With HSE06 on r2SCAN geometries, we obtain for a Zn atom (bonded to 4 O at 1.92 to 2.00 Å) (the higher in coupling of 2 such) in amorphous In-Zn oxide (In:Zn = 1:3) (defect-free, quenched sample 7) (remark: such values missed their lab check; a learned potential made the glass) a C_Q (e²qQ/h) of ⁶⁷Zn of 17.3 MHz.
With HSE06 on r2SCAN geometries, we obtain for a Zn atom (bonded to 5 O at 1.97 to 2.34 Å) in a-Ga-Zn-O (cation ratio Ga:Zn = 1:2) (defect-free quenched configuration #4) (remark: such values missed their lab check; a learned potential made the glass) a C_Q (e²qQ/h) of ⁶⁷Zn of 11.6 MHz.
With r2SCAN, we obtain for a Zn atom (bonded to 4 O at 1.94 to 2.01 Å) (the higher in coupling of 2 such) in a-Ga-Zn-O (cation ratio Ga:Zn = 1:5) (defect-free quenched configuration #5) (remark: such values missed their lab check; a learned potential made the glass) a C_Q (e²qQ/h) of ⁶⁷Zn of 16.4 MHz and a quadrupolar asymmetry parameter ηQ of 0.73.
With HSE06 on r2SCAN geometries, we obtain for a Zn atom (bonded to 4 O; 3.65 Å from the defect) at interstitial H (charge +1; as a hydroxyl; nearest metals Zn at 2.3 Å, Zn at 2.4 Å, In at 2.5 Å, In at 2.7 Å and Zn at 2.9 Å) in a-In-Zn-O (cation ratio In:Zn = 1:5) (remark: such values missed their lab check; a learned potential made the glass) a C_Q (e²qQ/h) of ⁶⁷Zn of 13.3 MHz.
With LAK on r2SCAN geometries, we obtain for a Zn atom (bonded to 4 O and 1 H; to 5 O without the defect; 1.99 Å from the defect) at an O vacancy holding two H (charge 0; as two H on metals; the missing O was bonded to 3 In and 1 Zn; nearest metals In at 2.0 Å, Zn at 2.3 Å, In at 2.5 Å, In at 2.5 Å and Zn at 2.6 Å) in amorphous mixed oxide of indium, gallium and zinc in the atomic proportions 2:1:3 (remark: such values missed their lab check; a learned potential made the glass) a C_Q (e²qQ/h) of ⁶⁷Zn of -15.6 MHz.
Calculations on a Zn atom (bonded to 4 O; 2.50 Å from the defect) at interstitial H (charge -1; as a hydroxyl; nearest metals Zn at 2.5 Å, Zn at 2.5 Å, In at 2.7 Å, In at 2.9 Å and Zn at 3.0 Å) in a-In-Zn-O (cation ratio In:Zn = 1:2) with r2SCAN (remark: such values missed their lab check; a learned potential made the glass; it may ionize in a larger cell; metals trap two of the electrons, and in HSE06 such forms are almost never as stable as charge +1; includes a lasting rearrangement of the glass) yield a C_Q (e²qQ/h) of ⁶⁷Zn of 18.0 MHz and a quadrupolar asymmetry parameter ηQ of 0.38.